Simulation summary

Zr2TiNb6 (Fmmm) was studied in PET-OMat-S (machine-learned potential), where its bulk elastic modulus equals 122 GPa.